Calculated properties

AcTiO3 in I4/mcm, no. 140 was studied in r2SCAN meta-GGA, where its spectral width of the transparent region above the lowest plasmon frequency equals 0.00 eV, its bandwidth of hyperbolic dispersion equals 0.64 eV, its chroma C* equals 18, its L* value equals 30, its red–green coordinate a* equals 17 and its CIELAB b* equals -5.